| Crystal | Space group | Theory | V/N [A^3/atom] |
|---|---|---|---|
| AuCNS | P6₃mc | DFT (r2SCAN) | 21 |